DFT results

crystal & symmetry & system & method & vacuum work function [eV] \\
\hline
FeCo4Ni7 & P-1 & (001) surface, 6.0 Å film & HSE03 & 4.43 \\